Calculated properties

Q: What does ωB97M-V//ωB97X-D3(BJ) give for the gas-phase dissociative electron attachment e⁻ + Rh(C5Me5)(C2H4) → Rh(C5Me5)⁻ + C2H4 (remark: not checked against measurements)?
A: The thermochemical threshold energy at 0 K is 1.43 eV.

Task: estimate the ωB97M-V//ωB97X-D3(BJ) result for the gas-phase dissociation iPrNH2 → CH3CH(CH2)NH2 + H (parent molecule: isopropylamine) (remark: not checked against measurements).
Answer: bond dissociation energy at 0 K 4.33 eV

Q: What does r²SCAN+rVV10 give for a shorted metal-ferroelectric-metal structure of Pca2_1 Hf$_{0.5}$Zr$_{0.5}$O$_{2}$(001) with Ti-terminated TiN(111) as top and bottom electrodes (8 cation planes thick, ordered alloy, rock-salt TiN strained to fit the film, abrupt single-domain model, polarization counted from cubic fluorite, with 1/2 O removed for each outermost cation at its top interface, polarized toward the top interface) (remark: not checked against measurements; the film became distorted at an interface; the reference film became distorted at an interface; includes any change in the interface's reconstruction)?
A: The energy change from the stoichiometric interface (relative to O2 at 0 K, uncorrected) is 5.69 eV per O removed.

Q: What does r²SCAN+rVV10 give for the reaction Sn (adatom) + Sb (top layer) → Sn (top layer) + Sb (adatom) (incorporation of an adatom) on clean Si(001)-2×1, with its top layer of Sb (computational cell spanning 2.36 nm^2) (remark: includes a rearrangement of the surface)?
A: The Hirshfeld charge of the Sn atom (in the top layer) is 0.07 e.

Q: What does binary-encounter-Bethe (BEB) theory on Hartree-Fock orbitals with an ωB97M-V threshold give for gaseous SiMe3(OMe) (name: methoxytrimethylsilane) (remark: not checked against measurements)?
A: The total electron-impact ionization cross section at 10 eV is 0.0229 Å², the total electron-impact ionization cross section at 12 eV is 0.312 Å², the total electron-impact ionization cross section at 15 eV is 1.34 Å², the total electron-impact ionization cross section at 20 eV is 4.86 Å², the total electron-impact ionization cross section at 30 eV is 10.2 Å² and the total electron-impact ionization cross section at 50 eV is 14.8 Å².

Task: estimate the RPBE result for Sn segregated at the Σ9 (221)[1$\bar{1}$0] symmetric tilt grain boundary in bcc Mo (one solute per 0.89 nm² of boundary area) (remark: the same calculation in r2SCAN missed its lab check).
Answer: segregation energy from a substitutional site in bulk Mo (negative if bound) (most stable site) -1.17 eV

Q: What does r²SCAN give for F trapped at a vacancy of Zr in ZrN [Fm-3m] (F next to 3 Zr and 4 N)?
A: The vibrational energy ħω of F in the fixed host (lowest of three modes) is 40 meV, the vibrational energy ħω of F in the fixed host (middle of three modes) is 58 meV and the vibrational energy ħω of F in the fixed host (highest of three modes) is 58 meV.

Task: estimate the PBE0-D3(BJ)//ωB97X-D3(BJ) result for CoF(g) + e⁻ → Co⁻(g) + F(g) (remark: not checked against measurements; a ground state's spin is unsure).
Answer: thermochemical threshold energy at 0 K 3.66 eV

Q: What does PBEsol + Boltzmann transport with a constant relaxation time give for silver subfluoride (Ag2F) [P-3m1] (r2SCAN structure) (remark: the same calculation in r2SCAN missed its lab check on Hall coefficients for a constant mean free path; so anisotropic that a polycrystal's value can lie far from the mean)?
A: The ordinary weak-field Hall coefficient at 295 K (negative if electron-like) (field along a) is -6.01 ×10⁻¹⁰ m³/C, the ordinary weak-field Hall coefficient at 295 K (negative if electron-like) (field along c) is -2.92 ×10⁻¹⁰ m³/C and the ordinary weak-field Hall coefficient at 295 K (negative if electron-like) (averaged over directions) is -4.98 ×10⁻¹⁰ m³/C.

Q: What does PBEsol ΔSCF on r²SCAN geometries give for the F$_{i}$-F$_{O}$ associate in monoclinic ZrO$_{2}$ [P2$_{1}$/c, No. 14] (charge 0, on the O site with 3 Zr at 2.05 to 2.16 Å, atom: F with 1 F at 2.24 Å, 3 Zr at 2.27 to 2.44 Å and 7 O at 2.39 to 2.87 Å, part of the defect) (remark: such values missed their lab check, which had only other elements)?
A: The core-level F 1s binding-energy shift (relative to F on O's site at charge +1) is -1.55 eV.

Q: What does HSE give for cubic Li-Ru-Ga compound LiRuGa$_{2}$ [Fm$\bar{3}$m, No. 225] (remark: not checked against measurements)?
A: The product ρλ of resistivity and mean free path (constant mean free path) is 8.72 ×10⁻¹⁶ Ω m².

Q: What does B2GP-PLYP-D3(BJ)//ωB97X-D3(BJ) give for the gas-phase dissociative ionization e⁻ + APTES → CH3CH2OSi(OCH2CH3)CH2CH2CH2NH2⁺ (rearranged) + OEt + 2 e⁻ (parent molecule: (3-aminopropyl)triethoxysilane) (remark: not checked against measurements; a structure keeps a stray imaginary mode)?
A: The thermochemical threshold energy at 0 K is 8.78 eV.

Q: What does rev-vdW-DF2 give for gamma′-Ni$_{3}$Al (remark: not checked against measurements)?
A: The harmonic free energy of formation at 200 °C is -0.431 eV/atom, the harmonic free energy of formation at 300 °C is -0.430 eV/atom and the harmonic free energy of formation at 400 °C is -0.428 eV/atom.

Task: estimate the PBE0-D3(BJ) on r²SCAN+rVV10 geometries result for one Ar atom in hydrogenated silicon nitride glass (SiN:H, H atomic fraction 20%) represented by Si$_{44}$N$_{62}$H$_{26}$ (in a ring of 6 Si and 6 N atoms at the bottleneck of a single cell, with a closest contact of 2.16 Å (Ar–H), centered 1.03 Å from the nearest atom in the unperturbed amorphous structure) (remark: not checked against measurements; the glass is a bond-switching model).
Answer: barrier to permeation (highest point of the easiest path through the glass, relative to the free gas) 3.90 eV and barrier to diffusion (highest point of the easiest path through the glass, relative to the lowest site) 4.20 eV

Task: estimate the ωB97M-V//ωB97X-D3(BJ) result for the gas-phase dissociative electron attachment e⁻ + ZnEt2(NMe3) → ZnEt(NMe3) + C2H5⁻ (remark: not checked against measurements).
Answer: thermochemical threshold energy at 0 K 3.16 eV

Task: estimate the RPBE result for C diffusion along the coincidence interface of Rh(111) with Ti-terminated TiN(111) (matched at 16:13 surface cells, rotated by 13.9°, TiN strained by -0.4% and -0.4%) (remark: the same calculation in r2SCAN missed its lab check; an idealized interface).
Answer: migration barrier of the interstitial C (along [-101]) 1.98 eV and migration barrier of the interstitial C (along [1-21]) 1.98 eV

Task: estimate the PBE0-D3(BJ)//ωB97X-D3(BJ) result for gaseous Ga(SiH3) (name: (silyl)gallium) (remark: not checked against measurements).
Answer: vertical ionization energy 7.63 eV, adiabatic ionization energy 7.34 eV, vertical electron affinity 0.60 eV, adiabatic electron affinity 0.69 eV and anion vertical detachment energy 0.72 eV

Q: What does r²SCAN ΔSCF on r²SCAN+rVV10 geometries give for an N atom (bonded to 2 C and Al, and to Ru of the surface; one of 2 alike) of intact adsorbed Al(NMe2)3 on bare, unpassivated (110) RuAl (adsorption density 1.00 nm⁻²) (remark: not checked against measurements)?
A: The core-level N 1s binding-energy shift (relative to N bonded to 2 C and Al in gaseous Al(NMe2)3, after adding the adsorbate-free surface's work function) is -0.13 eV, the initial-state part of the N 1s shift (relative to N bonded to 2 C and Al in gaseous Al(NMe2)3, after adding the adsorbate-free surface's work function) is 2.34 eV and the final-state (screening) part of the N 1s shift (relative to N bonded to 2 C and Al in gaseous Al(NMe2)3, after adding the adsorbate-free surface's work function) is -2.47 eV.

Task: estimate the GGA-PBEsol result for Ge [Fd-3m] (in compression along [110], other stresses relaxed) (remark: not checked against measurements).
Answer: ideal compressive strength (first peak of the true stress) 17.4 GPa and engineering compressive strain at the peak stress 14 %

Task: estimate the r²SCAN result for an O atom (bonded to 2 In and 2 Zn; 2.62 Å from the defect) at an O vacancy (charge +2; the missing O was bonded to 2 In and 2 Zn; nearest metals Zn at 2.3 Å, In at 2.5 Å, In at 2.7 Å, Zn at 3.1 Å and Zn at 3.2 Å) in amorphous oxide of In and Zn in the atomic ratio 1:1 (remark: such values missed their lab check; a learned potential made the glass).
Answer: quadrupole coupling C_Q of ¹⁷O 3.16 MHz and field-gradient asymmetry η 0.68

Task: estimate the scalar-relativistic r²SCAN result for an isolated pair of neutral I and Hf atoms (lowest electronic state found, positive if the Hf end is positive).
Answer: dipole moment (0.4 Å apart) 0.96 D, dipole moment (0.45 Å apart) 3.52 D, dipole moment (0.5 Å apart) 7.96 D, dipole moment (0.6 Å apart) 1.27 D, dipole moment (0.7 Å apart) 0.02 D and dipole moment (0.8 Å apart) -0.74 D

Task: estimate the GGA-PBEsol result for wurtzite GaN with Zn on 8.33% of the cation sites and Si on 8.33% of the cation sites ((0001) film at -2% biaxial strain, one quasi-random Ga40Zn4Si4N48 cell) (remark: not checked against measurements).
Answer: lattice constant a 3.104 Å and lattice constant c 5.221 Å

Q: What does rev-vdW-DF2 give for the step in which adsorbed CH$_{3}$CH$_{2}$OH and adsorbed F react to give adsorbed CH$_{3}$CH$_{2}$O and adsorbed HF on W(110)?
A: The O-H distance in the transition state (breaking bond) is 2.40 Å, the H-F distance in the transition state (forming bond) is 0.97 Å, the magnitude of the transition state's imaginary frequency (rigid slab) is 187 cm-1, the net Bader charge on the adsorbate in the transition state is -0.70 e and the zero-point correction to the forward barrier is -0.09 eV.

Task: estimate the TASK on r²SCAN geometries result for Si$_{3}$Ge (space group P-4m2) in which B replaces 0.694% of the Si atoms (2.5×10²⁰ cm⁻³) (ordered alloy, periodic array of neutral dopants, site beside 4 Si, at the undoped r2SCAN lattice, site symmetry -42m, no spin-orbit coupling) (remark: the same calculation in HSE06 missed its lab check; another form is close in energy, and other methods may prefer it).
Answer: computed change in the band gap on doping (between the host-like band edges) -0.025 eV